r²SCAN run on Ni2RuPdAl4 (R-3m, rhombohedral) finished: mean Bader basin volume V_Bader of Ni = 15.9 Å³, mean Bader basin volume V_Bader of Ru = 24.9 Å³, mean Bader basin volume V_Bader of Pd = 22.6 Å³, mean Bader basin volume V_Bader of Al = 5.8 Å³
r²SCAN run on MgFeW2N4 (P2_1/m, monoclinic) finished: mean Bader basin volume V_Bader of Mg = 4.5 Å³, mean Bader basin volume V_Bader of Fe = 9.1 Å³, mean Bader basin volume V_Bader of W = 10.7 Å³, mean Bader basin volume V_Bader of N = 11.0 Å³
r2SCAN+rVV10 run on C10H10N6 (P-1, triclinic) finished: mean Bader basin volume V_Bader of C = 10.7 Å³, mean Bader basin volume V_Bader of H = 6.1 Å³, mean Bader basin volume V_Bader of N = 12.6 Å³
r²SCAN run on Y2CoAuC (P4/mmm, tetragonal) finished: mean Bader basin volume V_Bader of Y = 14.9 Å³, mean Bader basin volume V_Bader of Co = 16.5 Å³, mean Bader basin volume V_Bader of Au = 30.8 Å³, mean Bader basin volume V_Bader of C = 13.8 Å³